{"compound": "MoOF4* + AlH3* → AlH3F* + MoOF3* on Mo(110)", "method": "rev-vdW-DF2", "remark": "this method missed its lab check; a reactant or product has no intact minimum; further bonds break past the saddle", "activation barrier from the separately adsorbed reactants [eV]": 0.41}
{"compound": "step in which adsorbed CH3C(C)O and adsorbed O react to give adsorbed CH2C(C)O and adsorbed OH on Ru(10-15)", "method": "r2SCAN+rVV10//rev-vdW-DF2", "remark": "the same calculation in rev-vdW-DF2 missed its lab check", "activation barrier from the separately adsorbed reactants [eV]": 1.40}
{"compound": "surface reaction BCl* + H* → HCl* + B* on the Rh(211) surface", "method": "optB88-vdW//rev-vdW-DF2", "remark": "the same calculation in rev-vdW-DF2 missed its lab check; freeing the products takes more than this barrier; probably too high; only an estimate, as no saddle converged; a reactant or product has no intact minimum", "activation barrier from the separately adsorbed reactants [eV]": 1.20}